Simulation summary

r²SCAN run on Ta-Tl compound Ta3Tl (space group P4/mmm), under an applied pressure of 1.5 GPa finished: a = 3.441 Å, c-axis lattice parameter = 6.342 Å, density = 16.52 g/cc, mean nearest-neighbour distance = 2.871 Å, d_min(Tl–first shell) = 2.978 Å, longest Tl bond length in the first coordination shell = 3.441 Å
r²SCAN run on hafnium gallium nitride (Hf2GaN) (space group P63/mmc), +0.5% strain applied along the [1-100] axis finished: a = 3.216 Å, c-axis lattice parameter = 13.81 Å, density = 11.87 g/cc, mean nearest-neighbour distance = 2.397 Å, d_min(Hf–first shell) = 2.240 Å, longest Hf bond length in the first coordination shell = 2.247 Å